Simulation summary

We ran HSE06 on O-site F in amorphous In-Ga mixed oxide ([In]:[Ga] = 1:2) (at the oxygen site with four gallium nearest neighbours at 1.88, 1.94, 2.03 and 2.07 Å prior to defect formation) (remark: a learned potential made the glass; not checked against measurements; one site in one model) and found that its reaction energy of filling the O vacancy (negative if favourable) (from ½F2, charge 0 when empty and +1 when filled, Fermi level at the conduction band minimum) is -3.98 eV and its reaction energy of filling the O vacancy (negative if favourable) (from ½F2, charge +2 when empty and +1 when filled, Fermi level at the conduction band minimum) is -4.28 eV.